When interstitial H in non-crystalline Sn-Zn oxide of metal ratio Sn:Zn = 1:1 (sample-averaged, Fermi level at the conduction band minimum (n-type limit), ½H₂ reference) is calculated with HISS (remark: a learned potential made the glass; not checked against measurements), the formation energy at the most stable site in charge state +1 is -0.94 eV and the formation energy of the charge -1 defect at its most stable site, with only hydrides counted in the -1 state is 0.47 eV.

We ran DD-PBE0 on interstitial H in amorphous In-Sn-Zn oxide (In:Sn:Zn = 4:1:1) (150-atom sample no. 6, Fermi level at the conduction band minimum, against ½H2) (remark: a learned potential made the glass; not checked against measurements) and found that its formation energy at the most stable site in charge state +1 is -1.33 eV, its formation energy of the charge -1 defect at its most stable site, with only hydrides counted in the -1 state is 1.11 eV and its formation energy of a hydroxyl with two nearby trapped electrons at the most stable site in charge state -1 is 0.09 eV.